Formula; Case; Functional; Remark; Al 2p3/2 binding energy shift relative to Al bonded to 3 Cl in gas-phase AlCl3 [eV]
hydroxylated anatase TiO2(001), with 4.7 terminal OH per nm²; Al atom (bonded to 3 Cl, and to O of the surface) of intact adsorbed AlCl3, coverage 0.78 per nm²; PBEsol ΔSCF on r²SCAN+rVV10 geometries; "not checked against measurements; the real surface's full reconstruction is left out"; -2.43